LiCsSe (space group P4/nmm, tetragonal); LDA; directional harmonic mean hole mass ⟨1/mh*⟩⁻¹ 0.891 m0; shear modulus (VRH average) 14.52 GPa; E_VRH 36.55 GPa; elastic tensor component C11 46.31 GPa; elastic tensor component C12 12.35 GPa
CaZn7S5Se3 (space group P3m1); r²SCAN; directional harmonic mean hole mass ⟨1/mh*⟩⁻¹ 0.465 m0
LuSc3O6 (space group R-3); r²SCAN (remark: doubtful); directional harmonic mean hole mass ⟨1/mh*⟩⁻¹ 1.301 m0
Ti3SeO5 (space group P31m); GFN1-xTB (tight binding) (remark: doubtful: it relaxed to a cell whose proportions differ from the given one's by over 8%); directional harmonic mean hole mass ⟨1/mh*⟩⁻¹ 1.314 m0
Ga2MgGeN4 (space group I-42m, tetragonal); r²SCAN; directional harmonic mean hole mass ⟨1/mh*⟩⁻¹ 0.559 m0
CdPbSe2 (space group R-3m, rhombohedral); GLLB-SC; directional harmonic mean hole mass ⟨1/mh*⟩⁻¹ 0.515 m0
SbPO4 (space group Cmcm, orthorhombic); GGA-PBEsol (remark: doubtful); directional harmonic mean hole mass ⟨1/mh*⟩⁻¹ 0.635 m0
Cd3Zn2SSe4 (space group Imm2, orthorhombic); r²SCAN; directional harmonic mean hole mass ⟨1/mh*⟩⁻¹ 0.298 m0
MgSrRb2Sb2 (space group P-4m2, tetragonal); GGA-PBEsol (remark: doubtful); directional harmonic mean hole mass ⟨1/mh*⟩⁻¹ 2.444 m0
H8PNF2 (space group F-43m, cubic); GGA-PBEsol; directional harmonic mean hole mass ⟨1/mh*⟩⁻¹ 2.304 m0; ω_max(Γ) of the simulation cell 3052 cm-1
KSnAs (space group P3m1); GGA-PBEsol; directional harmonic mean hole mass ⟨1/mh*⟩⁻¹ 0.331 m0; shear modulus (VRH average) 15.66 GPa; E_VRH 39.54 GPa; elastic tensor component C11 61.34 GPa; elastic tensor component C12 16.92 GPa
Bi2Au3Rb2Cs (space group R-3m, rhombohedral); r²SCAN; directional harmonic mean hole mass ⟨1/mh*⟩⁻¹ 0.395 m0
Na3H2F (space group P-3m1, trigonal); r²SCAN+D3(BJ)+SOC (remark: doubtful); directional harmonic mean hole mass ⟨1/mh*⟩⁻¹ 2.332 m0
Cd4S2SeTe (space group I-42m, tetragonal); vdW-DF-C09; directional harmonic mean hole mass ⟨1/mh*⟩⁻¹ 0.200 m0
MnZn3Te4 (space group P-42m); r²SCAN+rVV10; directional harmonic mean hole mass ⟨1/mh*⟩⁻¹ 0.351 m0; highest spin magnetic moment among all atomic sites 4.509 μ_B
SnZnO3 (space group R32, rhombohedral); GGA-PBEsol; directional harmonic mean hole mass ⟨1/mh*⟩⁻¹ 1.616 m0; shear modulus (VRH average) 56.14 GPa; E_VRH 151.8 GPa; elastic tensor component C11 273.5 GPa; elastic tensor component C12 153.8 GPa
Al2RaBr6 (space group R3, rhombohedral); r²SCAN+D3(BJ); directional harmonic mean hole mass ⟨1/mh*⟩⁻¹ 2.083 m0
AgGa3As2Te2 (space group P-4m2); v2-sregTM (remark: doubtful: the gap is so narrow that the bands may be inverted); directional harmonic mean hole mass ⟨1/mh*⟩⁻¹ 0.083 m0
Sc4CdP4S (space group R3m, rhombohedral); r²SCAN; directional harmonic mean hole mass ⟨1/mh*⟩⁻¹ 2.404 m0
Ga2AuCuS4 (space group I-4, tetragonal); GGA-PBEsol; directional harmonic mean hole mass ⟨1/mh*⟩⁻¹ 0.243 m0; shear modulus (VRH average) 26.23 GPa; E_VRH 71.31 GPa; elastic tensor component C11 109.5 GPa; elastic tensor component C12 72.40 GPa
BaSrCdF6 (space group Imm2); GGA-PBEsol (remark: doubtful); directional harmonic mean hole mass ⟨1/mh*⟩⁻¹ 4.251 m0
CdSiPBi (space group I212121, orthorhombic); HSE; directional harmonic mean hole mass ⟨1/mh*⟩⁻¹ 0.081 m0
Sn2Cs2PSb (space group P3m1, trigonal); MS2; directional harmonic mean hole mass ⟨1/mh*⟩⁻¹ 0.423 m0
Ag3AuO2 (space group R-3m); LDA (remark: doubtful: it relaxed to a cell whose proportions differ from the given one's by over 8%); directional harmonic mean hole mass ⟨1/mh*⟩⁻¹ 0.371 m0